{"compound": "Ge3≡Ge• dangling bond near the GeO2/Ge(001) interface", "system": "1.5 Å into the Ge from interface 2, total charge +1, reaction: Ge-H + H on an anion → bare Ge + H2", "method": "DFT-r2SCAN", "remark": "one path at one site in one model; a higher saddle may be missing; a lower spin state wasn't relaxed; not checked against measurements", "ETS − [E(DB⁰) + E(H2, gas) + E(h⁺ at Ge VBM)] [eV]": 0.92}